Calculated properties

PBEsol+D3 predicts that cubic CaAg5 [F-43m] has a formation energy from the elements of -0.19 eV/atom.